{"formula": "cubic K3 O12 W4", "sg": "Im-3m", "case": "P = 8 GPa", "xc": "DFT-PBEsol", "volume [Å³ per atom]": 12.0}
{"formula": "rhombohedral ordered CdSe0.5Te0.5", "sg": "R-3m", "case": "+1.2% equibiaxial strain in (0001)", "xc": "DFT-PBEsol", "density of states within about 0.2 eV of the Fermi level [states/eV per atom]": 0.348, "mean Fermi velocity [10⁵ m/s]": 4.393, "energy relative to the unstrained cell [meV/atom]": 1.860, "mean in-plane stress, positive in tension [GPa]": 0.998}
{"formula": "Ag5As", "sg": "R32", "xc": "DFT-PBEsol", "density of states at the Fermi level [states/eV per atom]": 0.258}
{"formula": "NiAs-type SnCu", "case": "-4.5% uniaxial strain parallel to [0001]", "xc": "DFT (LDA)", "remark": "doubtful", "energy relative to the unstrained cell [meV/atom]": 20.60}
{"formula": "tetragonal Fe3 Ni1 Pd1 Pt1", "sg": "P4mm", "xc": "DFT (r2SCAN)", "remark": "not the ground state", "volume [Å³ per atom]": 13.2}
{"formula": "tetragonal Ni2 O7 Tc2", "sg": "I41/amd", "xc": "DFT (r2SCAN)", "net magnetic moment [μB per atom]": 0.00}
{"formula": "trigonal Cu5 Pd4 Sn3", "sg": "P3m1", "xc": "DFT-PBEsol", "density [g/cm³]": 10.29, "mean distance to the nearest neighbour [Å]": 2.652, "lattice constant a [Å]": 4.375, "lattice constant c [Å]": 10.70, "mean distance from the Pd site to its first shell of neighbours [Å]": 2.745}
{"formula": "trigonal Bi2 Sb1 Te3", "sg": "P-3m1", "xc": "DFT-PBEsol", "remark": "without LO-TO splitting", "highest zone-center phonon frequency [cm⁻¹]": 110}
{"formula": "monoclinic Fe3 Ga2 Mn3", "sg": "C2/m", "xc": "optB86b-vdW", "net magnetic moment [μB per atom]": 1.24}
{"formula": "PdNiGe2", "sg": "P21/m", "case": "-3% biaxial strain in the (010) plane", "xc": "vdW-DF-cx", "density of states within about 0.2 eV of the Fermi level [states/eV per atom]": 0.329}
{"formula": "orthorhombic O3 S6 Se1 W2", "sg": "Cmmm", "xc": "PET-OMat-S (machine-learned potential)", "bulk modulus [GPa]": 63}
{"formula": "trigonal Be1 Cd1 S1 Se1", "sg": "P3m1", "xc": "PET-OMAD-S (machine-learned potential)", "bulk modulus [GPa]": 63}
{"formula": "hexagonal Hf1 Re2", "sg": "P63/mmc", "case": "biaxially strained by +1.5% in the (0001) plane, cell otherwise fixed", "xc": "SevenNet-l3i5 (machine-learned potential)", "lowest optical phonon at the zone centre (negative if imaginary) [cm⁻¹]": 54.76}
{"formula": "orthorhombic H3 Mg1 Sn1", "sg": "Cmcm", "case": "P = 2 GPa", "xc": "DFT-PBEsol", "lattice constant a [Å]": 3.818, "lattice constant b [Å]": 12.52, "lattice constant c [Å]": 4.796, "density [g/cm³]": 4.231, "mean distance to the nearest neighbour [Å]": 1.999, "shortest distance from Sn to its first shell of neighbours [Å]": 2.185}
{"formula": "orthorhombic ordered SnS1.5Se0.5", "sg": "Imm2", "case": "+2.4% uniaxial strain parallel to [100]", "xc": "GLLB-SC", "remark": "doubtful", "hole mass (harmonic mean over directions) [m_e]": 0.921}
{"formula": "rhombohedral Se1 Te1 Zr1", "sg": "R3m", "case": "in the MoSeTe lattice", "xc": "optB88-vdW", "calculated band gap [eV]": 0.00}
{"formula": "YNiGe3", "sg": "Cmmm", "xc": "DFT-PBE", "formation energy [eV per atom]": -0.58}
{"formula": "monoclinic Ge1 Ni1 Si1 Zr1", "sg": "Pm", "xc": "DFT (r2SCAN)", "remark": "doubtful: it includes the strain energy of another functional's geometry", "formation energy [eV per atom]": -0.36}
{"formula": "orthorhombic ordered Hf0.25Ti0.25Zr0.5S2", "sg": "C222", "case": "+3% equibiaxial strain in (100)", "xc": "DFT-PBE", "lattice constant a [Å]": 6.910, "lattice constant b [Å]": 11.44, "lattice constant c [Å]": 7.306, "density [g/cm³]": 3.826, "mean distance to the nearest neighbour [Å]": 2.487, "shortest distance from Hf to its first shell of neighbours [Å]": 2.519}
{"formula": "BaSrHfZrO6", "sg": "F-43m", "xc": "MACE-MPA-0 (machine-learned potential)", "volume [Å³ per atom]": 14.8}
{"formula": "infinite-layer CaCoO2", "sg": "P4/mmm", "case": "+1.6% uniaxial strain parallel to [100]", "xc": "rigid-ion Morse (force field)", "volume [Å³ per atom]": 12.3}
{"formula": "Cu3Au-type PdAu3", "xc": "MACE-MPA-0 (machine-learned potential)", "remark": "without LO-TO splitting", "highest zone-center phonon frequency [cm⁻¹]": 152}
{"formula": "Ga3AsSb2", "sg": "I-4m2", "case": "+4.5% biaxial strain in the (001) plane", "xc": "optB88-vdW", "calculated band gap [eV]": 0.00}
{"formula": "rutile hafnia", "case": "+1% equibiaxial strain in (001)", "xc": "DFT-PBE", "static dielectric constant": 30.0, "lab value": "unstrained HfO2 (phase not stated): static permittivity = 25 (bulk value)"}
{"formula": "LiLaPbP2", "sg": "Pmmm", "case": "+0.75% uniaxial strain along [100]", "xc": "DFT-PBE", "calculated band gap [eV]": 0.00}
{"formula": "tetragonal Ag2 Ge1 Mn1 Se4", "sg": "I-42m", "xc": "PET-OMat-S (machine-learned potential)", "remark": "not the ground state", "volume [Å³ per atom]": 22.4}
{"formula": "rhombohedral ordered Nb1.5Ta1.5Al", "sg": "R32", "xc": "DFT-PBEsol", "formation energy [eV per atom]": -0.15}
{"formula": "W2MoO9", "sg": "Cmmm", "case": "+2.25% shear strain between [010] and [100]", "xc": "PBE0@PBE", "calculated smallest direct gap [eV]": 3.155}
{"formula": "sulvanite Cu3NbS4", "sg": "P-43m", "xc": "DFT-PBEsol", "mean electron effective mass [electron masses]": 1.20}
{"formula": "monoclinic Al3 O6 Y1", "sg": "C2/m", "case": "biaxially strained by -3.6% in the (001) plane, cell otherwise fixed", "xc": "vdW-DF-cx", "remark": "doubtful", "hole mass (harmonic mean over directions) [m_e]": 1.418}
{"formula": "trigonal Au1 Cu1 Sn2", "sg": "P-3m1", "xc": "PET-OMAD-S (machine-learned potential)", "formation energy [eV per atom]": -0.15}
{"formula": "hexagonal Co1 Ru2", "sg": "P-62m", "case": "in the Ru2Pt lattice", "xc": "DFT-PBEsol", "mean distance to the nearest neighbour [Å]": 2.673, "mean distance from the Co site to its 12 nearest neighbours [Å]": 2.693}